First-principles data

Y,Ge-codoped polar orthorhombic (Pca2_1) Hf<sub>0.5</sub>Zr<sub>0.5</sub>O<sub>2</sub> with Y on 12.5% and Ge on 6.25% of the cation sites and compensating vacancies on 3.12% of the O sites, mechanically free, single Hf<sub>13</sub>Zr<sub>13</sub>Y<sub>4</sub>Ge<sub>2</sub>O<sub>62</sub> SQS, monodomain, long axis as 1, polarization as 3, sign of P taken from the fluorite reference | DFT-HSE06 (remark: not checked against measurements; functionals disagree widely) | piezoelectric constant d33: -1.7 pm/V | piezoelectric constant d33,f of a clamped film (along c): -2.77 pm/V
a shorted capacitor of tetragonal (P4mm) PbTiO3 (001) between Pt(001) electrodes, 17 cation planes thick, ending in TiO2, fcc Pt strained to fit the film, abrupt single-domain model | PBEsol with a finer k-mesh on r2SCAN+rVV10 geometries (remark: the same calculation in HSE06 missed its lab check; a band edge may be pinned at the Fermi level) | electron barrier (interface that the polarization points away from): 0.66 eV | electron barrier (interface that the polarization points toward): 0.16 eV | hole barrier (interface that the polarization points away from): 1.02 eV | hole barrier (interface that the polarization points toward): 1.51 eV
interstitial H in amorphous In-Sn-Zn-O with an In:Sn:Zn atomic ratio of 3:1:2, charge state -1, H bonded to two In atoms (1.78 and 2.30 Å), closest O 2.53 Å away from H | DFT-r2SCAN (remark: a learned potential made the glass; this method's wavenumbers just missed their lab check) | highest harmonic wavenumber of H: 1596 cm-1 | Bader charge of H: -0.42 e
Ruddlesden-Popper-type Sr<sub>3</sub>Ti<sub>2</sub>O<sub>7</sub> in which Sr is partly replaced by La and Na (2 and 2, respectively, per 2 formula units), lowest arrangement found, stress-free, space group Cc, the ideal Ruddlesden-Popper cell's axes a ≤ b, single domain at 0 K and fixed strain | DFT (LDA) (remark: the same calculation in r2SCAN+rVV10 missed its lab check; a very soft mode makes the permittivity uncertain along one axis; the cell is polar, so this may be a frozen ferroelectric's response) | mean static permittivity: 54.6 | static permittivity along a: 73.2 | static permittivity along b: 73.2 | static permittivity along c: 17.6
decomposition of NH<sub>2</sub>* into NH* and H* over Ni/Si-terminated NiSi(010) (lattice constants ordered b < a < c) | harmonic transition-state theory on RPBE//rev-vdW-DF2 | log10 of the forward rate constant in s⁻¹ (200 °C): 3.1 | log10 of the forward rate constant in s⁻¹ (300 °C): 4.9 | log10 of the forward rate constant in s⁻¹ (400 °C): 6.1 | log10 of the backward rate constant in s⁻¹ (300 °C, per site at unit coverages): 2.0
gaseous BCl2N(CH3)2 | ωB97X-D3(BJ) | dipole moment: 3.23 D
Br-covered RuAl(110) at a coverage of 16.0 Br atoms/nm², starting from the clean surface, 1.00 nm² surface cell | RPBE//r2SCAN+rVV10 (remark: a rebuilt layer, which a real surface needn't reach; r2SCAN+rVV10 missed its lab check on level shifts; r2SCAN+rVV10's magnetism here may be an artefact) | work function: 6.57 eV | change in work function from the unmodified surface: 1.98 eV
WSi<sub>2</sub> (C11b) (211) twin boundary with Sb on Si sites, 0.85 nm² per solute atom | DFT-PBEsol (remark: not checked against measurements) | Rice-Wang change in the work of separation per solute atom (negative if embrittling) (solute at its most stable site on either fracture surface): -1.98 eV
polar orthorhombic (Pca21) Hf0.5Zr0.5O2 with La on 6.25% of the cation sites and compensating vacancies on 1.56% of the O sites, (111) film at +2% biaxial strain, one quasi-random Hf15Zr15La2O63 cell, uniform polarization reversal with oxygen crossing the cation planes, through Pbcm | DFT-PBEsol (remark: not checked against measurements) | switching barrier: 145.7 meV per formula unit | energy of the reversed state relative to the start, with the dopants left in place: -1.1 meV per formula unit | spontaneous polarization (half the charge switched along c): 69.3 μC/cm²
gas-phase reaction Co(CO)2(NO)(PH3) → Co(CO)2(NO) + PH3 | PBE0-D3(BJ) | Co-P distance to the leaving ligand in the reactant: 2.191 Å | total Wiberg-Mayer bond order to the leaving ligand: 0.37 | relaxed force constant of the bond that breaks: 129 N/m | Bader charge on the leaving ligand in the reactant: 0.16 e | electronic dissociation energy to unrelaxed fragments: 146 kJ/mol
V_Ga decorated with H near the a-HfO<sub>2</sub>/a-InGa<sub>3</sub>Zn<sub>2</sub>O<sub>8</sub> interface, distance from interface 1 into the amorphous InGa<sub>3</sub>Zn<sub>2</sub>O<sub>8</sub>: 3.0 Å | DFT-HSE06 (remark: one site in one model; includes a wider rearrangement of the stack; not checked against measurements) | binding energy (positive if bound) relative to interstitial H 4.9 Å into the amorphous InGa3Zn2O8 (Fermi level at the CBM of amorphous InGa3Zn2O8): 0.67 eV
gaseous Mo(CO)4(OH2), name: aquatetracarbonylmolybdenum | ωB97M-V//ωB97X-D3(BJ) (remark: not checked against measurements) | vertical ionization energy: 7.52 eV | vertical electron affinity: 0.67 eV | adiabatic electron affinity: 1.02 eV | anion vertical detachment energy: 1.48 eV
Bi<sub>2</sub>Ge<sub>3</sub>Te<sub>6</sub> (R3m, #160), r²SCAN geometry | HSE06 + Boltzmann transport with a constant mean free path (remark: not checked against measurements; without dispersion, so weakly bound layers or chains may lie too far apart; its Fermi surface is small, so slight doping could change this greatly; it has a gap, or nearly one, in some functional, so may be no metal; this method found a gap on its coarse mesh, which may be false) | transverse orbital magnetoresistance Δρ/ρ (averaged over three axes, with field times mean free path at 100 T nm): 5.7 % | transverse orbital magnetoresistance Δρ/ρ (averaged over three axes, with field times mean free path at 1000 T nm): 160 % | longitudinal orbital magnetoresistance Δρ/ρ (averaged over three axes, with field times mean free path at 100 T nm): 1.9 % | longitudinal orbital magnetoresistance Δρ/ρ (averaged over three axes, with field times mean free path at 1000 T nm): 26 %
amorphous 1:1:2 indium-gallium-zinc oxide, Zn atom (bonded to 4 O at 1.91 to 2.08 Å), defect-free, melt-quenched sample 3 | HSE06 on r2SCAN geometries (remark: such values missed their lab check; a learned potential made the glass; the sign means little, as η is near 1) | quadrupole coupling C_Q of ⁶⁷Zn: 18.5 MHz
a free-standing (-111) film of 5 cation layers cut from monoclinic (P21/c) HfO2, with 5 H2O taken up on each face per 44 Å² cell | r2SCAN+rVV10 (remark: not checked against measurements) | effective coordination number in cation layer 1 (counted from the surface, mean of both faces): 6.7 | effective coordination number in cation layer 2 (counted from the surface, mean of both faces): 6.8 | effective coordination number in cation layer 3 (counted from the surface, mean of both faces): 6.8
antipolar orthorhombic (Pbca) ZrO2 with Sr on 3.12% of the cation sites and compensating vacancies on 1.56% of the O sites, clamped to the polar phase's (111) plane at -2% biaxial strain, in its own lowest orientation, one quasi-random Zr31SrO63 cell | HSE06 on r2SCAN+rVV10 geometries (remark: not checked against measurements) | highest filled level relative to the polar Pca21 film's (aligned at the anions): -0.12 eV | lowest empty level relative to the polar Pca21 film's (aligned at the anions): 0.20 eV
wurtzite AlN (P63mc), Bi on Al's site | r2SCAN with HSE06 band edges (remark: spin-orbit coupling matters here, and is left out; the host's gap may be too narrow) | transition level above valence band (+1/0): 2.65 eV | transition level below conduction band (+1/0): 2.95 eV
reaction Mo((CH3)3CN)2(N(CH3)2)2(g) + 9 H2(g) → Mo(s) + 2 N2(g) + 12 CH4(g) | rev-vdW-DF2 (remark: this method missed its lab check, putting depositions too far uphill) | electronic reaction energy: -7.15 eV | reaction free energy with each gas at 1 bar (200 °C): -9.66 eV | reaction free energy with each gas at 1 bar (300 °C): -10.34 eV | reaction free energy with each gas at 1 bar (400 °C): -10.97 eV
clean, 2×1-reconstructed (001) face of silicon, band of the antisymmetric Si-H stretch of SiH2 bonded to Ge and Si (mixed with the Si-H stretch of SiH2 bonded to Si; one mode per cell) at the reacting site after the step Si2H6(g) → Si2H5* + H* (at the two atoms of one dimer (bare Si and bare Ge)), cell area 2.4 nm² | rev-vdW-DF2 (remark: the product may have lower forms) | mean length of the stretching bonds: 1.496 Å
interstitial Ca atom in organosilicate glass (SiCOH) with 25% CH<sub>2</sub> bridges, net charge +2, mean of the cells | DFT-r2SCAN (remark: the glass is a bond-switching model) | Bader charge of Ca (at the start of migration): 1.70 e | net spin moment (at the start of migration): 0 μB | distance from Ca to its nearest atom (at the start of migration): 2.39 Å | strain energy of the glass (at the start of migration): 1.48 eV
initially bare TiN(100) with 11.2 N per 100 Å² replaced by O, 0.71 nm² surface cell | r2SCAN+rVV10 (remark: the slab may be too thin) | mean Bader charge before the modification (surface Ti bonded to 1 O of the added atoms): 1.79 e | mean Bader charge after the modification (surface Ti bonded to 1 O of the added atoms): 1.71 e | mean length of the intact back bonds to N before the modification (surface Ti bonded to 1 O of the added atoms): 2.111 Å | mean length of the intact back bonds to N after the modification (surface Ti bonded to 1 O of the added atoms): 2.106 Å
gas-phase reaction Cu(hfac)(vtms) → Cu(vtms) + hfac, hfac: hexafluoroacetylacetonato, vtms: vinyltrimethylsilane | a collision-limit estimate on ωB97M(2)//PBE0-D3(BJ) (remark: not checked against measurements) | log10 of an upper bound on the high-pressure rate constant in s⁻¹ (200 °C): -35.5 | log10 of an upper bound on the high-pressure rate constant in s⁻¹ (300 °C): -25.5 | log10 of an upper bound on the high-pressure rate constant in s⁻¹ (400 °C): -18.5
clean Cu(111), reaction HfCp(NMe2)3 → C11H22HfN3* + H* (by C-H scission; HfCp(NMe2)3 = (cyclopentadienyl)tris(dimethylamido)hafnium) at a full inhibitor layer of butyl(dimethylamino)dimethylsilane (bound by SiMe2(nBu)(NMe2) → SiC8H20N* + ½ H2; 1.3 per nm²), 1.48 nm² periodic slab, gas held at 10 Pa | transition-state theory on r2SCAN+rVV10 (remark: not checked against measurements; with estimated vibrations) | Arrhenius activation energy of the reaction from the adsorbed state (250 °C): 1.09 eV | log10 of the prefactor of the reaction from the adsorbed state in s⁻¹ (250 °C): 12.7 | log10 of the rate constant of the reaction from the adsorbed state in s⁻¹ (250 °C): 2.3 | log10 of the reaction probability per collision (250 °C): -9.1
gas-phase reaction WF6 + SiH3OH → W(OSiH3)F5 + HF, second reactant: a molecular model of a lone silanol, in its smallest model; surface modeled: silica | ωB97X-D3(BJ) | activation entropy at 298 K and 1 bar (from separated reactants, singlet path): -163.7 J/(mol K) | zero-point contribution to the activation enthalpy (from separated reactants, singlet path): 0.0 kJ/mol
In<sub>2</sub>O<sub>3</sub> in the amorphous state, O atom (of a hydroxyl; neighbours In at 2.20 Å (which has 5 O), In at 2.21 Å (5 O), In at 2.62 Å (6 O); H at 0.995 Å; 1.0 Å from the defect) at interstitial H (charge +1; as a hydroxyl; nearest metals In at 2.6 Å, In at 2.7 Å, In at 2.8 Å, In at 2.9 Å and In at 3.1 Å), spectral broadening 1 eV, measured ZnO peak used as the energy calibration standard | r2SCAN with half a core hole (remark: such values missed their lab check; a learned potential made the glass) | peak energy of the O K-edge absorption (5th of 5 peaks): 545.1 eV
Si substituting for Sc at the Σ3 (112)[1-10] symmetric tilt grain boundary in L12 Al3Sc, substituting for Sc 0.3 Å from the boundary plane, one solute atom per 1.64 nm² | DFT-r2SCAN (remark: not checked against measurements; the solute relaxes over 1 Å off that site) | segregation energy from a substitutional site in bulk Al3Sc (negative if bound): -1.85 eV
the coincidence interface of C54 TiSi2(001) with Ta-terminated WC-type TaN(0001), matched at 7:19 surface cells, rotated by 4.2°, TaN strained by -1.2% and -1.8%, with a the shortest axis and c the longest | RPBE (remark: not checked against measurements; an idealized interface; its electronic or magnetic state is unsure) | work of cleaving inside the TiSi2, leaving its interfacial layer attached: 2.50 J/m²
the aqueous cleavage of the Si-N bond of Si(NHSiH3)(NH2)2-NH2 (a cluster model of silicon nitride) by water, 3 further explicit waters, in pure water, associative path | r2SCAN-D4/SMD//B3LYP-D4 (remark: this method missed its lab check) | Gibbs energy of the fourth transition state relative to the separated reactants (Si-N breaks, 25 °C): -14.9 kJ/mol | Gibbs energy of the product complex relative to the separated reactants (25 °C): -64.5 kJ/mol
InGaZnO<sub>4</sub> in the amorphous state, O atom (neighbours Zn at 1.91 Å (which has 4 O), Zn at 1.96 Å (5 O), Zn at 1.99 Å (5 O), Zn at 2.07 Å (4 O)), defect-free, melt-quenched sample 6, broadened by 1 eV, energy scale aligned to the experimental peak of ZnO | r2SCAN with half a core hole (remark: not checked against measurements; a learned potential made the glass) | peak cross-section of the O K-edge absorption (1st of 3 peaks): 1.26 Mb | peak cross-section of the O K-edge absorption (2nd of 3 peaks): 0.70 Mb | peak cross-section of the O K-edge absorption (3rd of 3 peaks): 0.72 Mb
amorphous Ga2O3, O atom (bonded to 3 Ga; 3.87 Å from the defect) at interstitial H (charge +1; as a hydroxyl; nearest metals Ga at 2.4 Å, Ga at 2.5 Å, Ga at 2.6 Å, Ga at 2.7 Å and Ga at 3.2 Å) | HSE06 on r2SCAN geometries (remark: such values missed their lab check; a learned potential made the glass) | quadrupole coupling C_Q of ¹⁷O: 5.32 MHz
unimolecular decomposition of SiH<sub>2</sub>FI(g) to SiHFI(g) and H(g) | PBE0-D3(BJ)//ωB97X-D3(BJ) (remark: not checked against measurements) | bond dissociation energy at 0 K: 3.66 eV
the gas-phase reaction Al(C2H5)F2 → AlHF2 + C2H4 | RPBE//PBE0-D3(BJ) (remark: the same calculation in ωB97M-V missed its lab check) | reaction enthalpy at 298 K: 107.1 kJ/mol